Simulation summary

SCAN+rVV10 predicts that SiSn(001) (I213) (14.3 Å film, hydrogen-capped) (remark: doubtful: it includes the strain energy of another functional's geometry) has a surface energy referenced to the bulk and molecular H2 of 0.104 J m-2.